1. bare W(110) versus amorphous Si3N4 with 4.3 NH2 and 4.3 NH per nm², initial uptake of HfCl4 after the inhibitor iodoethane (100 Pa; a full layer wherever it stays), precursor at 10 Pa: transition-state theory on rev-vdW-DF2//r²SCAN+rVV10 (no better than guessing on published processes) (remark: this method missed its lab check on sticking probabilities; first steps on ideal surfaces, not a film's selectivity; one patch of a glass that a learned potential made; the limits are for a further step that takes 1 s or no time; the slab has a lower form; this approach missed its lab check on selectivity; uptake on Si3N4 may be too high; uptake on W(110) is rough) lower bound on log10(r_uptake on W(110) / r_uptake on Si3N4) at 150 °C -17.9, lower bound on log10(r_uptake on W(110) / r_uptake on Si3N4) at 250 °C -17.9, lower bound on log10(r_uptake on W(110) / r_uptake on Si3N4) at 350 °C -17.9, upper limit of the common logarithm of the uptake rate on W(110) divided by that on Si3N4, 150 °C -5.0, upper limit of the common logarithm of the uptake rate on W(110) divided by that on Si3N4, 250 °C -4.9, upper limit of the common logarithm of the uptake rate on W(110) divided by that on Si3N4, 350 °C -4.8